Simulation summary

- orthorhombic Hg6 S1 Se4 Te1 in C222: SevenNet-l3i5 (machine-learned potential) lowest optical phonon at the zone centre (negative if imaginary) 15.79 cm⁻¹